Calculated properties

Q: What does HSE06 give for the (111) surface of Fe [Fm-3m] (7.9 Å film) (remark: doubtful)?
A: The net moment is 2.9 μB/atom.

Task: estimate the HSE06 result for a CoPtCu(110) slab [I4mm] (11.3 Å film).
Answer: net moment 0.8 μB/atom

Q: What does optPBE-vdW give for Sc2CuS2Te2O14 [P-1]?
A: The net moment is 0.0 μB/atom.

Q: What does r²SCAN+D3(BJ) give for VSn3SSe7 [Cm]?
A: The net moment is 0.1 μB/atom.